Computed values

Compound, Case, Functional, Remark, Result
one scandium atom on a suspended hexagonal BN single layer with one boron monovacancy, relaxed adsorption geometry, r2SCAN+rVV10, this method missed its lab check, out-of-plane distance from the center plane of the sheet 1.36 Å
Hf(N(CH3)2)2 adsorbed on Si-terminated HfSi(210) (axes b < c < a), -, rev-vdW-DF2, this method missed its lab check, "formation energy ΔEf with respect to solid hafnium and gaseous CH4, NH3 and H2 1.32 eV"
RuO3_ads on ruthenium (10-11), -, r2SCAN+rVV10//rev-vdW-DF2, the same calculation in rev-vdW-DF2 missed its lab check on binding energies, adsorption free energy in the harmonic approximation at 200 °C and 10 Pa -4.96 eV; adsorption free energy in the harmonic approximation at 300 °C and 10 Pa -4.67 eV; adsorption free energy in the harmonic approximation at 400 °C and 10 Pa -4.38 eV
amorphous InGaZnO4 (cooled at 3 K/ps), "Zn atom (neighbours O at 1.96, 2.02 and 2.03 Å; H at 1.61 Å; nearest metal Zn at 2.65 Å; 1.61 Å from the defect) at an O vacancy holding one H (charge -1; as H on metal; the missing O was bonded to 2 In, 1 Ga and 1 Zn; nearest metals In at 1.3 Å, In at 2.1 Å, Ga at 2.3 Å, Zn at 2.7 Å and Ga at 3.4 Å)", LAK ΔSCF on r2SCAN geometries, "not checked against measurements; a learned potential made the glass; metals trap two of the electrons, and in HSE06 such forms are almost never as stable as charge +1; without the cell's charged background, about 0.2 eV higher per unit of positive charge", Zn 2p XPS binding energy shift vs. the mean over Zn atoms in the defect-free film 0.23 eV
a-In-Zn-O (cation ratio In:Zn = 1:5), "O atom (neighbours Zn at 1.92 Å (which has 4 O), Zn at 1.98 Å (4 O), In at 2.06 Å (5 O); 2.48 Å from the defect) at interstitial H (charge 0; as H on metal; nearest metals Zn at 1.7 Å, Zn at 1.7 Å, Zn at 2.4 Å, Zn at 2.5 Å and Zn at 2.9 Å)", HSE06 on r2SCAN geometries, a learned potential made the glass; the structure isn't a minimum in HSE06; this form is never the stable one in HSE06, one-third of the trace of the ¹⁷O hyperfine tensor -27.6 MHz; ¹⁷O hyperfine tensor eigenvalue closest to zero -6.6 MHz; principal value of A(¹⁷O) with the second-largest magnitude -6.9 MHz; oxygen-17 principal hyperfine parameter A of largest magnitude -69.1 MHz
NiAl(110) slab with one Ir atom substituted at the Ni site 2.1 Å below its Al/Ni-terminated surface, -, rev-vdW-DF2, -, vertical offset of Ir above the highest atoms of the clean substrate -2.13 Å; Ir offset from the lattice site 0.01 Å; nearest Ir–Al separation 2.53 Å; nearest Ir–Ni separation 2.83 Å; atoms-in-molecules (AIM) charge of iridium -2.94 e; maximum host-atom displacement 0.06 Å
amorphous phase of Si4O5N2, "one Cl2 molecule, one cell's bottleneck, ring atoms: 6 Si + 3 N + 3 O, center to nearest atom of undisturbed glass: 1.85 Å, shortest contact: Cl–Si 2.66 Å", r2SCAN+rVV10, "not checked against measurements; a learned potential made the glass; for the intact gas, which may also react with the glass", "activation energy of permeability (peak of the lowest-barrier path across the glass, gas-phase reference) 2.64 eV; bottleneck energy of the easiest diffusion path through the glass, relative to the most stable site 3.15 eV; zero-point vibrational energy correction to the permeation barrier height 0.06 eV"
"TaN(100) (cubic, clean, distorted)", "surface Ta atom (bonded to 5 N, and to C of the adsorbate; 0.7 Å below the adsorbate-free surface's top heavy atom) beside reacted hexafluorobutadiene (split into C4F2 (on N and Ta) and 4 × F (on Ta)), surface coverage 0.65 nm⁻²", RPBE ΔSCF on r2SCAN+rVV10 geometries, "its lab check passed, but had no case like this; the thin slab distorts; the surface is metastable, as it has a lower form; the slab is probably too thin, so it may be 0.4 eV off; its calibration, in a metal, may not carry over; other products may be lower", "EB(Ta 4f7/2) (EF = 0, calibrated to one experimental line) 23.22 eV"
amorphous SiO2 with 4.1 OH per nm², "Hf(NO3)4 adsorbed on a full inhibitor layer of bis(dimethylamino)dimethylsilane (bound by SiMe2(NMe2)2 + H* → SiC4H12N* + C2H7N; 2.1 per nm²), less one molecule per cell,, 1.45 nm² cell, gas at 10 Pa", transition-state theory on rev-vdW-DF2//r2SCAN+rVV10, not checked against measurements; one patch of a glass that a learned potential made; the reference layer relaxed to a lower form; the slab has a lower form; with estimated vibrations, "log10(equilibrium coverage) of the molecularly adsorbed species at 250 °C, as a fraction of sites and with reactions neglected -8.5"
NiAs-type niobium monosulfide, r2SCAN-relaxed structure, HSE06 + Boltzmann transport with a constant relaxation time, the same calculation in r2SCAN missed its lab check on Hall coefficients for a constant mean free path; the lattice has imaginary phonons at 295 K in one or more functionals, "ordinary RH (B ∥ a, B → 0, 295 K) -2.65 ×10⁻¹⁰ m³/C; ordinary Hall resistivity per unit field ρH/B at 295 K for weak B along c (negative for electron-like conduction) -0.849 ×10⁻¹⁰ m³/C; orientation-averaged normal Hall coefficient at 295 K (low field, negative for n-type conduction) -2.05 ×10⁻¹⁰ m³/C"
parallel-stacked bilayer WSe2 along the AbA BcB → AbA CaC sliding path, "biaxial strain ε = -1%, site order: bottom to top, uppercase = anion", rev-vdW-DF2, not checked against measurements, lattice constant (fixed at the monolayer value under this strain) 3.266 Å; change in the potential step ΔV = V(vacuum above) − V(vacuum below) 98.5 mV; switchable P_2D (half the absolute change in vertical dipole per area) 0.436 pC/m; monolayer C11^2D 135.1 N/m; monolayer C12^2D 24.2 N/m
"slab model of the orthorhombic Pca21 HfO2 (111) surface (free-standing, 5 cation layers)", "polar c axis, 1×2 supercell, 3 F⁻ adsorbed on the positive surface and as many O replaced by F on the negative surface per 90 Å² cell", one-shot HSE06 on r2SCAN+rVV10 orbitals and geometries, this method missed its lab check; the k-mesh can miss a band edge, bulk-based ionization potential (IP) of the positive polar face 8.11 eV; ionisation potential from the bulk valence band maximum at the negatively polarised face 7.39 eV